cubic CaS(100) covered by cubic RbF(100), fit 2; r²SCAN+rVV10 with HSE06 band edges; band offset VBM(film) − VBM(substrate): -4.00 eV; band offset CBM(film) − CBM(substrate): 0.344 eV
Fd-3m La2Zr2O7(110) on P21/c Ba2TiO4(10-1); r²SCAN+rVV10 with HSE06 band edges; band offset VBM(film) − VBM(substrate): 0.219 eV; band offset CBM(film) − CBM(substrate): 0.000943 eV
F-43m AlP(100) on C2/m AlNbO4(001); r²SCAN+rVV10 with HSE06 band edges; band offset VBM(film) − VBM(substrate): 3.61 eV; band offset CBM(film) − CBM(substrate): 0.761 eV
cubic CdTe(110) covered by rhombohedral BaTiO₃(112̄0); r²SCAN+rVV10 with HSE06 band edges; band offset VBM(film) − VBM(substrate): -2.19 eV; band offset CBM(film) − CBM(substrate): 0.184 eV
chalcopyrite AgAlTe₂(110) covered by cubic CdSe(110); r²SCAN+rVV10 with HSE06 band edges; band offset VBM(film) − VBM(substrate): -0.671 eV; band offset CBM(film) − CBM(substrate): -1.24 eV
trigonal SrMg₂N₂(0001) covered by α-Li₂O(111); r²SCAN+rVV10 with HSE06 band edges; band offset VBM(film) − VBM(substrate): -1.90 eV; band offset CBM(film) − CBM(substrate): 1.82 eV
rhombohedral CaCO₃(101̄4) covered by rhombohedral AlF₃(0001); r²SCAN+rVV10 with HSE06 band edges; band offset VBM(film) − VBM(substrate): -3.73 eV; band offset CBM(film) − CBM(substrate): -0.118 eV
rhombohedral Ga₂O₃(101̄1) covered by B1 KF(100); r²SCAN+rVV10 with HSE06 band edges; band offset VBM(film) − VBM(substrate): -0.585 eV; band offset CBM(film) − CBM(substrate): 3.18 eV
trigonal BaMg₂Bi₂(0001) covered by cubic Si(111); r²SCAN+rVV10 with HSE06 band edges; band offset VBM(film) − VBM(substrate): -0.174 eV; band offset CBM(film) − CBM(substrate): 0.371 eV
cubic Si(111) covered by cubic BaO(100), fit 4; r²SCAN+rVV10 with HSE06 band edges; band offset VBM(film) − VBM(substrate): -1.25 eV; band offset CBM(film) − CBM(substrate): 0.865 eV
orthorhombic La₃TaO₇(001) covered by α-CaF₂(110), fit 2; r²SCAN+rVV10 with HSE06 band edges; band offset VBM(film) − VBM(substrate): -3.32 eV; band offset CBM(film) − CBM(substrate): 1.24 eV
rhombohedral AlF₃(011̄2) covered by rhombohedral BaSnF₆(011̄2); r²SCAN+rVV10 with HSE06 band edges; band offset VBM(film) − VBM(substrate): 0.823 eV; band offset CBM(film) − CBM(substrate): -2.17 eV
tetragonal KInTe₂(211) covered by cubic SrSe(100); r²SCAN+rVV10 with HSE06 band edges; band offset VBM(film) − VBM(substrate): -0.576 eV; band offset CBM(film) − CBM(substrate): 0.754 eV
rhombohedral Bi₂GeTe₄(0001) covered by pyroxene-type BiGaO₃(001); r²SCAN+rVV10 with HSE06 band edges; band offset VBM(film) − VBM(substrate): -1.79 eV; band offset CBM(film) − CBM(substrate): 0.804 eV
rhombohedral CdCl₂(0001) covered by hexagonal BN(0001); r²SCAN+rVV10 with HSE06 band edges; band offset VBM(film) − VBM(substrate): 2.05 eV; band offset CBM(film) − CBM(substrate): 2.71 eV
orthorhombic AlInN₂(010) [wurtzite (10-10)] covered by cubic KBr(100); r²SCAN+rVV10 with HSE06 band edges; band offset VBM(film) − VBM(substrate): -1.58 eV; band offset CBM(film) − CBM(substrate): 1.42 eV
anosovite-type Ta₃N₅(001) covered by cubic RbF(100); r²SCAN+rVV10 with HSE06 band edges; band offset VBM(film) − VBM(substrate): -4.08 eV; band offset CBM(film) − CBM(substrate): 1.43 eV
cubic LaAlO₃(100) covered by cubic ZnS(100), fit 3; r²SCAN+rVV10 with HSE06 band edges; band offset VBM(film) − VBM(substrate): 1.27 eV; band offset CBM(film) − CBM(substrate): -0.193 eV
trigonal La₂O₃(0001) covered by rhombohedral CdCl₂(0001); r²SCAN+rVV10 with HSE06 band edges; band offset VBM(film) − VBM(substrate): -2.83 eV; band offset CBM(film) − CBM(substrate): -3.24 eV
orthorhombic YCuS₂(001) covered by α-CaF₂(111); r²SCAN+rVV10 with HSE06 band edges; band offset VBM(film) − VBM(substrate): -3.70 eV; band offset CBM(film) − CBM(substrate): 3.14 eV
cubic Si(100) covered by matlockite-type BaHBr(001), fit 2; r²SCAN+rVV10 with HSE06 band edges; band offset VBM(film) − VBM(substrate): -1.84 eV; band offset CBM(film) − CBM(substrate): 1.13 eV
monoclinic In₂Ge₂O₇(010) covered by rhombohedral GeSb₂Te₄(0001); r²SCAN+rVV10 with HSE06 band edges; band offset VBM(film) − VBM(substrate): 2.78 eV; band offset CBM(film) − CBM(substrate): -0.868 eV
hexagonal CdS(101̄0) covered by hexagonal BN(0001), fit 2; r²SCAN+rVV10 with HSE06 band edges; band offset VBM(film) − VBM(substrate): -0.101 eV; band offset CBM(film) − CBM(substrate): 3.22 eV
monoclinic BiO₂(100) covered by tetragonal WO₃(001); r²SCAN+rVV10 with HSE06 band edges; band offset VBM(film) − VBM(substrate): -1.49 eV; band offset CBM(film) − CBM(substrate): -2.13 eV